DFT results

| Formula | Space group | Functional | Cell volume per atom [Å³ per atom] |
|---|---|---|---|
| Li5MgSnSb | R3m, #160 | r2SCAN+rVV10 | 18.4 |